DFT results

Q: What does r2SCAN+D3(BJ) give for Nb₂ReS₆ [No. 8]?
A: The mean distance from the Nb site to its 6 nearest neighbours is 2.453 Å.

Task: estimate the r2SCAN meta-GGA result for Ba2Nb3O8 [C2/m].
Answer: mean distance from the Nb site to its 6 nearest neighbours 2.072 Å

Task: estimate the r2SCAN+D3(BJ) result for Hf$_2$NbTe$_6$ [C2/m, No. 12].
Answer: mean distance from the Nb site to its 6 nearest neighbours 2.826 Å

Q: What does r2SCAN+D3(BJ) give for NbZrSe$_2$Te$_2$ [Cm, No. 8]?
A: The mean distance from the Nb site to its 6 nearest neighbours is 2.721 Å.